hexagonal Hg3Cd (space group P63/mmc) / r2SCAN+rVV10, from the optical spectrum / conduction-electron plasma energy: 7.36 eV
Ho2Zr2O7 (space group Fd-3m) / r2SCAN, of the electrons alone, at long wavelengths / refractive index (RI): 2.098 / birefringence: 0.000
orthorhombic Na4TiO(PO4)2 (space group Aem2) / DFT (r2SCAN) / magnetization M: 0.00 Bohr magnetons per atom
K2Se3 (space group Cmc21) / perturbation theory for the dielectric response (r2SCAN) / high-frequency relative permittivity used in polaron modelling: 5.77
orthorhombic LiSrN (space group Pnma) / DFT (r2SCAN) / cell volume per atom: 16.5 Å^3/atom
NaCaAs (space group F-43m) / Slack's formula on r2SCAN's elastic constants / lattice thermal conductivity at 300 K from the Slack model: 11.8 W m-1 K-1
triclinic SbPS4 (space group P-1) / r2SCAN+D4 / lowest Γ-point optical vibrational wavenumber: 51 1/cm / maximum zone-center phonon frequency with LO-TO splitting: 615 1/cm
PbLa4I5 (space group C2/m) / r2SCAN+rVV10 / formation energy per atom: -1.43 eV per atom
trigonal CaLa2GeBr4 (space group P-3m1) / r2SCAN+rVV10 / formation energy per atom: -1.94 eV per atom
WSe2 (space group P63/mmc) / HSE06+D3 / magnetization M: 0.00 Bohr magnetons per atom
orthorhombic Ca3Ga5 (space group Cmcm) / DFT (r2SCAN) / density ρ: 4.40 g/cm^3 / energy relative to competing phases: -4 meV/atom / atomization energy per atom: 3.14 eV per atom / electronic DOS g(E_F): 0.24 per eV per atom
Ga4SnS4 (space group I-4) / r2SCAN+rVV10 / computed band gap: 1.88 eV
orthorhombic ScNiGe (space group Pnma) / r2SCAN, from the optical spectrum / conduction-electron plasma energy: 3.56 eV
Hf3TaN5 (space group Cm), wavelength: 633, thickness: 10 / DFT (r2SCAN) / reflectivity difference ΔR between polarisations at λ = 633 nm: 43 points
tetragonal Li2NiAl3 (space group P4/mmm) / DFT (PBE) / cell volume per atom: 13.9 Å^3/atom
rhombohedral AgPd2Te3Se3 (space group R3), wavelength: 633, thickness: 10 / DFT (r2SCAN) / mean absorption cross section per unit volume of a small sphere in water at wavelengths from 400 to 700 nm: 10.9 μm² per μm³ / mean absorption cross section per unit volume of a small sphere in water at wavelengths from 700 to 1350 nm: 2.6 μm² per μm³ / average interband ε_2 from 800 to 2500 nm: 64.5